{"formula": "orthorhombic GaPtLa", "sg": "Pnma", "xc": "r2SCAN meta-GGA", "net magnetization [μ_B/atom]": 0.00}
{"formula": "SrGa4O7", "sg": "C2/c", "xc": "r2SCAN meta-GGA", "net magnetization [μ_B/atom]": 0.00}
{"formula": "rhombohedral Hf7Ca2O16", "sg": "R-3", "xc": "HSE06 hybrid DFT", "net magnetization [μ_B/atom]": 0.00}
{"formula": "Pr5Eu", "sg": "Cmmm", "xc": "r2SCAN meta-GGA", "remark": "4f moments left out", "net magnetization [μ_B/atom]": 1.30}
{"formula": "orthorhombic SnTbGe", "sg": "Cmcm", "xc": "r2SCAN meta-GGA", "remark": "4f moments left out", "net magnetization [μ_B/atom]": 0.00}
{"formula": "tetragonal AlAg2BS4", "sg": "I-4", "xc": "r2SCAN+rVV10", "net magnetization [μ_B/atom]": 0.00}
{"formula": "tetragonal Al7CuLa2", "sg": "I4/mmm", "xc": "r2SCAN meta-GGA", "net magnetization [μ_B/atom]": 0.00}
{"formula": "hexagonal Co2AsTe2", "sg": "P63/mmc", "xc": "r2SCAN+rVV10", "net magnetization [μ_B/atom]": 0.00}
{"formula": "orthorhombic RhHfSi", "sg": "Pnma", "xc": "r2SCAN meta-GGA", "net magnetization [μ_B/atom]": 0.00}
{"formula": "tetragonal Co4TaTi5", "sg": "P4/mmm", "xc": "r2SCAN meta-GGA", "remark": "the magnetic order is undecided", "net magnetization [μ_B/atom]": 0.33}
{"formula": "HfNbC", "sg": "P4/nmm", "xc": "r2SCAN meta-GGA", "net magnetization [μ_B/atom]": 0.00}
{"formula": "monoclinic WNbSe4", "sg": "Pm", "xc": "r2SCAN+rVV10", "net magnetization [μ_B/atom]": 0.00}
{"formula": "trigonal PbLiKF6", "sg": "P-31c", "xc": "PBE0", "net magnetization [μ_B/atom]": 0.00}
{"formula": "monoclinic AlIn7Cu8Se8S8", "sg": "C2", "xc": "HSEsol", "net magnetization [μ_B/atom]": 0.00}
{"formula": "SrCo12O19", "sg": "P63/mmc", "xc": "r2SCAN meta-GGA", "net magnetization [μ_B/atom]": 0.00}
{"formula": "hexagonal Co6TiP4", "sg": "P-6m2", "xc": "r2SCAN meta-GGA", "net magnetization [μ_B/atom]": 0.36}